We ran transition-state theory on HSE06-D3(BJ)//r²SCAN+rVV10 on the etch step (*Si)2(*SiH)Si• + IF5(g) → (*Si)2(*SiH)SiF + IF4(g) (the dangling bond taking F from IF5) on Si(100)-2×1 with the dangling bond of every dimer atom saturated by one H (1.18 nm² cell) (remark: this method missed its lab check on barriers; semilocal DFT tends to lower or remove radicals' barriers) and found that its log10 of the forward rate per vacant site (s⁻¹) from the gas at a reactant partial pressure of 1 Torr and 25 °C is 4.0, its log10 of the forward rate per vacant site (s⁻¹) from the gas at a reactant partial pressure of 1 Torr and 250 °C is 3.3, its log10 of the forward rate per vacant site (s⁻¹) from the gas at a reactant partial pressure of 1 Torr and 600 °C is 3.1, its log10 of the forward rate constant (s⁻¹) at 25 °C, starting from the adsorbed reactant is 9.7, its log10 of the forward rate constant (s⁻¹) at 250 °C, starting from the adsorbed reactant is 11.2 and its log10 of the forward rate constant (s⁻¹) at 600 °C, starting from the adsorbed reactant is 12.1. When interstitial carbon close to the interface of Al2O3 with the (0001) face of 4H-SiC (1.0 Å into the amorphous Al2O3 from interface 1, the Si face, (0001), of 4H-SiC against Al2O3, bonded to 1 O + 1 Si at charge +2, bonded to 1 Al + 1 H + 1 O + 1 Si at charge -2) is calculated with HSE06 (remark: one site in one model; this method missed its lab check), the isotropic C-13 hyperfine coupling of the atom with the most spin at charge state +1 is 72.1 MHz. When a Cl atom (bonded to Ta, and to Si of the surface; Cl-Ta 2.45 Å, Cl-surface Si 2.24 Å; one of 2 alike) of intact adsorbed TaCl5 on bare (0001) β-Si3N4 (coverage 0.67 per nm²) is calculated with PBEsol ΔSCF on r²SCAN+rVV10 geometries (remark: not checked against measurements; the surface is metastable, as it has a lower form; partly dissociated, with a bond stretched by over 18%), the Cl 2p3/2 chemical shift referenced to gas-phase TaCl5, mean of 5 Cl bonded to Ta is -0.01 eV. When the gas-phase reaction between Nb(CH3)3Cl2 and SiF2 yielding the insertion product Nb(SiF2CH3)(CH3)2Cl2 is calculated with PBE0-D3(BJ)//ωB97X-D3(BJ) (remark: the same calculation in ωB97M-V missed its lab check on activation energies), the 298 K activation enthalpy for the singlet channel measured from the separated-reactant asymptote is -8.9 kJ/mol. We ran HSE06 on a carbon dopant on an aluminum site (C(Al)) in InAl3As4 (No. 215) (an ordered alloy) and found that its C–As nearest-neighbour bond length for charge +1 is 2.10 angstrom, its magnitude of the C displacement from its lattice site for defect charge +1 is 0.02 angstrom, its C–As nearest-neighbour bond length for charge 0 is 2.15 angstrom, its magnitude of the C displacement from its lattice site for defect charge 0 is 0.01 angstrom, its C–As nearest-neighbour bond length for charge -1 is 2.21 angstrom and its magnitude of the C displacement from its lattice site for defect charge -1 is 0.01 angstrom. We ran r2SCAN on osmium hopping between interstitial positions in Ta2N (No. 162) and found that its Bader charge of Os in the lowest-energy configuration is -1.86 e, its Os magnetic moment in the lowest-energy configuration is 0 μ_B, its relaxation volume in the lowest-energy state is 20.8 Å3 and its minimum Os-Ta distance in the ground state is 2.30 angstrom. When the surface step C2H5* → CH3* + CH2* on aluminum/copper-terminated θ-CuAl2(101) is calculated with optB88-vdW//rev-vdW-DF2 (remark: the same calculation in rev-vdW-DF2 missed its lab check), the Ea from the adsorbed reactant is 1.99 eV. When one impact of a neutral 50 eV Ar atom on tetragonal α-cristobalite SiO2(101) with single silanols (4.9 per square nanometre) and 2.5 added HF per square nanometre (incident along the normal, on a line that passes 1.30 Å from O 1.1 Å below the top and 0.26 Å from Si 2.1 Å below the top, slab at 0 K, depths below the host's highest atom, negative above it) is calculated with r²SCAN molecular dynamics (remark: one trajectory, not a mean), the depth of the projectile at t = 0.8 fs is -3.53 angstrom, the depth of the projectile at t = 5 fs is -2.88 angstrom, the depth of the projectile at t = 9.2 fs is -2.23 angstrom, the depth of the projectile at t = 13.4 fs is -1.58 angstrom, the depth of the projectile at t = 17.6 fs is -0.94 angstrom and the depth of the projectile at t = 21.8 fs is -0.29 angstrom. We ran HSE06 on an arsenic dopant on a gallium site (As(Ga)) in GaP (net spin 1 μB at charge +1 and 0 μB at charge 0) (remark: such barriers missed their lab check, and real ones can be far lower) and found that its classical electron capture barrier at charge +1 from the configuration coordinate diagram is 1.21 eV, its Eb (Marcus), electron capture, q = +1 is 1.13 eV, its classical thermal barrier for hole capture from the 1D configuration-coordinate model, starting charge state 0 is 1.93 eV and its ΔEb for h⁺ capture (Marcus), initial charge state 0 is 1.37 eV. When the reaction O-Ti(NMe2)3* → O-TiH(NMe2)2* + MeN=CH2 (β-hydride elimination; following O-H* + Ti(NMe2)4 → O-Ti(NMe2)3* + HNMe2; the grafted Ti is bonded to one O of the surface) on hydroxylated (001) surface of anatase TiO2, bearing 4.7 terminal OH groups per square nanometre (1.28 nm² cell) is calculated with r²SCAN+rVV10 (remark: the starting surface has a lower form), the change in zero-point energy on reaction to the separated products is -0.21 eV. When SiH3N(CH3)2 adsorbed on Si-terminated Mo3Si(110) precovered with 16.3 O per nm² (1.35 nm² cell) is calculated with rev-vdW-DF2 (remark: the surface itself rearranges; the layer rearranges into a lower form than its reference; it may split as it lands; the search may have missed a lower arrangement of the layer; may include a further rebuilding of the surface), the net Bader charge of the adsorbate is 0.11 e, the change in work function due to adsorption is -1.64 eV and the highest adsorbate normal-mode frequency (harmonic approximation) is 3056 cm^-1. When an interstitial ruthenium atom (Ru(i)) in rhombohedral LaAlO3 is calculated with r²SCAN with HSE06 band edges (remark: a lower state may be missing; less sure for a partly filled d or f shell; r2SCAN misplaces the host's 4f levels; an unsure finite-size correction; the host's gap may be too narrow), the trap level Et − Ev (3+/4+) is 0.60 eV and the trap depth Ec − Et (3+/4+) is 4.72 eV. When Hg on Ga's site in CuAu-I ordered InGaAs2 (P-4m2) (In and Ga in alternate (001) planes (the real alloy is mostly random), charge -1, atom: As with 1 Ga at 2.42 Å, 2 In at 2.59 Å and 1 Hg at 2.63 Å, 2.6 Å from the defect) is calculated with r²SCAN ΔSCF (remark: such values missed their lab check; one k-point can split like atoms by about 0.3 eV), the As 3d core-level shift (CLS) referenced to the ideal bulk crystal is -0.50 eV, the initial-state component of the arsenic 3d XPS chemical shift, referenced to the defect-free host is -0.46 eV and the final-state relaxation contribution to the As 3d BE shift from the perfect-lattice value is -0.04 eV. When an O atom (of a hydroxyl; neighbours Zn at 1.99 Å (which has 5 O), In at 2.25 Å (6 O), In at 2.33 Å (5 O); H at 0.988 Å; 0.99 Å from the defect) at interstitial H (charge +1; as a hydroxyl; nearest metals Zn at 2.5 Å, In at 2.8 Å, In at 2.9 Å, In at 2.9 Å and In at 3.0 Å) in amorphous oxide with a metal composition of In:Ga:Zn = 10:1:1 (1 eV broadening, energy scale calibrated to ZnO's measured peak) is calculated with r²SCAN with half a core hole (remark: not checked against measurements; a learned potential made the glass), the peak absorption cross section at the oxygen K edge (1st peak out of 2) is 0.60 Mb and the σ_peak (O K-edge, 2nd of 2 peaks) is 1.52 Mb. When a C atom (in C6H18N3Sn; bonded to 3 H and N; one of 6 alike) of the adsorbed product of the step Sn(NMe2)4 → Sn(NMe2)3* + NMe2* on clean TiN(100) surface (coverage 0.86 per nm²) is calculated with PBEsol ΔSCF on r²SCAN+rVV10 geometries (remark: not checked against measurements; the product may have lower forms; the hole is probably overscreened in this small cell), the vacuum-referenced C 1s binding-energy shift (using the adsorbate-free surface work function) relative to C bonded to 3 H and N in gaseous Sn(NMe2)4 is -1.89 eV. When a C atom (in C2H6N; bonded to 3 H and N; one of 2 alike) of reacted Sn(NMe2)4 (split into C6H18N3Sn (on Cu) and C2H6N (on Cu)) on clean Cu(111) (coverage 0.67 per nm²) is calculated with r²SCAN on r²SCAN+rVV10 geometries (remark: other products may be lower), the initial-state Bader charge of C (no core hole) is 0.42 e, the final-state Bader charge of C, including the core-hole charge is -0.75 e and the increase in the adsorbate's Bader electron population with the core hole (an overestimate of the charge transfer) is 0.54.